First-principles data

r2SCAN+rVV10 predicts that galena (PbS) (Fm-3m, cubic) has a rms displacement along one axis at 298 K (Pb) of 0.120 Å and a rms displacement along one axis at 298 K (S) of 0.113 Å. DFT (r2SCAN) predicts that hexagonal YNi3Ga2 (P6/mmm, hexagonal) has a rms displacement along one axis at 298 K (Y) of 0.097 Å, a rms displacement along one axis at 298 K (Ni) of 0.078 Å and a rms displacement along one axis at 298 K (Ga) of 0.081 Å. r2SCAN+U gives LaMn3Cr4O12 (Im-3) a rms displacement along one axis at 298 K (La) of 0.059 Å, a rms displacement along one axis at 298 K (Mn) of 0.070 Å, a rms displacement along one axis at 298 K (Cr) of 0.052 Å and a rms displacement along one axis at 298 K (O) of 0.070 Å. DFT (r2SCAN) predicts that AuAl (Pnma) has a rms displacement along one axis at 298 K (Au) of 0.096 Å and a rms displacement along one axis at 298 K (Al) of 0.098 Å. DFT (r2SCAN) predicts that trigonal BaHf(PO4)2 (P-3, trigonal) has a rms displacement along one axis at 298 K (Ba) of 0.112 Å, a rms displacement along one axis at 298 K (Hf) of 0.073 Å, a rms displacement along one axis at 298 K (P) of 0.076 Å and a rms displacement along one axis at 298 K (O) of 0.113 Å. DFT (r2SCAN) gives cubic perovskite CsHgF3 a rms displacement along one axis at 298 K (Cs) of 0.142 Å, a rms displacement along one axis at 298 K (Hg) of 0.096 Å and a rms displacement along one axis at 298 K (F) of 0.187 Å. DFT (r2SCAN) gives tetragonal scheelite BiVO4 a rms displacement along one axis at 298 K (Bi) of 0.102 Å, a rms displacement along one axis at 298 K (V) of 0.072 Å and a rms displacement along one axis at 298 K (O) of 0.099 Å. r2SCAN+U predicts that orthorhombic SrCaCoF7 (Pnma, orthorhombic) has a rms displacement along one axis at 298 K (Sr) of 0.101 Å, a rms displacement along one axis at 298 K (Ca) of 0.092 Å, a rms displacement along one axis at 298 K (Co) of 0.085 Å and a rms displacement along one axis at 298 K (F) of 0.133 Å. DFT (r2SCAN) gives trigonal ScTiSbO6 (P-31c, trigonal) a rms displacement along one axis at 298 K (Sc) of 0.070 Å, a rms displacement along one axis at 298 K (Ti) of 0.069 Å, a rms displacement along one axis at 298 K (Sb) of 0.058 Å and a rms displacement along one axis at 298 K (O) of 0.072 Å. DFT (r2SCAN) predicts that NASICON-type NaTi2(PO4)3 has a rms displacement along one axis at 298 K (Na) of 0.141 Å, a rms displacement along one axis at 298 K (Ti) of 0.066 Å, a rms displacement along one axis at 298 K (P) of 0.067 Å and a rms displacement along one axis at 298 K (O) of 0.105 Å. r2SCAN+U gives Ta2VO6 (P42/mnm) a rms displacement along one axis at 298 K (Ta) of 0.067 Å, a rms displacement along one axis at 298 K (V) of 0.061 Å and a rms displacement along one axis at 298 K (O) of 0.074 Å. DFT (r2SCAN) gives orthorhombic La2Fe2S5 (Cmc21, orthorhombic) a rms displacement along one axis at 298 K (La) of 0.085 Å, a rms displacement along one axis at 298 K (Fe) of 0.110 Å and a rms displacement along one axis at 298 K (S) of 0.094 Å. DFT (r2SCAN) gives orthorhombic Zr4GaC2 (Cmcm, orthorhombic) a rms displacement along one axis at 298 K (Zr) of 0.060 Å, a rms displacement along one axis at 298 K (Ga) of 0.074 Å and a rms displacement along one axis at 298 K (C) of 0.068 Å. DFT (r2SCAN) predicts that cubic Ba2OsH6 (Fm-3m, cubic) has a rms displacement along one axis at 298 K (Ba) of 0.101 Å, a rms displacement along one axis at 298 K (Os) of 0.086 Å and a rms displacement along one axis at 298 K (H) of 0.165 Å. r2SCAN+U predicts that orthorhombic HoFeO3 (Pnma, orthorhombic) has a rms displacement along one axis at 298 K (Ho) of 0.067 Å, a rms displacement along one axis at 298 K (Fe) of 0.062 Å and a rms displacement along one axis at 298 K (O) of 0.075 Å. DFT (r2SCAN) gives cubic BAs (F-43m) a rms displacement along one axis at 298 K (B) of 0.064 Å and a rms displacement along one axis at 298 K (As) of 0.054 Å.